Within r2SCAN+rVV10, Cu₈Mn₅Sb [Cmmm, No. 65] is found to have an energy of formation of -0.01 eV per atom. bcc antimony was studied in GGA-PBE, where its energy of formation equals 0.23 eV per atom. As measured, Sb (amorphous, IV explosive) has a formation enthalpy of 2.54 kcal/mol (298 K). Re₃Ru₂V [P6̄2m, No. 189] was studied in r²SCAN, where its energy of formation equals -0.01 eV per atom. Cr₃LiO₈Te [R3m, No. 160] was studied in r2SCAN+U, where its energy of formation equals -1.97 eV per atom. perovskite terbium manganite was studied in r²SCAN, where its energy of formation equals -3.05 eV per atom. CrPSSe₂ [Fdd2, No. 43] was studied in GGA-PBE, where its energy of formation equals -0.34 eV per atom. Cu₂Ge₃Y₃ [P6̄2m, No. 189] was studied in GGA-PBE, where its energy of formation equals -0.61 eV per atom. F₆HfMg [R3̄, No. 148] was studied in r²SCAN, where its energy of formation equals -4.03 eV per atom. Within r²SCAN, Li₅Mn₂NbO₈ [I4/m, No. 87] is found to have an energy of formation of -2.32 eV per atom. Within r2SCAN+rVV10, KGeCl₃ (potassium germanium chloride) [P2₁3, No. 198] is found to have an energy of formation of -1.50 eV per atom. CaCoGe [P4/nmm] was studied in r²SCAN, where its energy of formation equals -0.43 eV per atom. GaMnNi [P4/nmm, No. 129] was studied in r²SCAN, where its energy of formation equals -0.26 eV per atom. Au₂BaBe₂ [I4/mmm, No. 139] was studied in GGA-PBE, where its energy of formation equals -0.29 eV per atom. Ba₄N₂Tl [R3̄m, No. 166] was studied in rev-vdW-DF2, where its energy of formation equals -0.53 eV per atom. cubic antiperovskite Ca₃GeO (non-spin-polarized) was studied in r²SCAN, where its energy of formation equals -1.74 eV per atom. Within r²SCAN, Mn₂O₆ScTa [R3, No. 146] is found to have an energy of formation of -2.84 eV per atom. Within r²SCAN, In₃Ni₈Ti₈ [P4/m, No. 83] is found to have an energy of formation of -0.31 eV per atom. Bi₅In₄Pb [R3m, No. 160] was studied in r²SCAN, where its energy of formation equals -0.04 eV per atom. Within r²SCAN, half-Heusler CoGeNb is found to have an energy of formation of -0.51 eV per atom. Within GGA-PBE, Co₁₀LuY [P6/mmm, No. 191] is found to have an energy of formation of -0.11 eV per atom. Within r²SCAN, LiNa₃ [R3̄m, No. 166] is found to have an energy of formation of 0.03 eV per atom. As₂CsNaO₆ [C2, No. 5] was studied in r²SCAN, where its energy of formation equals -1.62 eV per atom. Within r²SCAN, AcNRh [P4₂/mmc, No. 131] is found to have an energy of formation of -0.92 eV per atom. TiOF₂ (titanium oxyfluoride) [I4₁, No. 80] was studied in r²SCAN, where its energy of formation equals -3.43 eV per atom.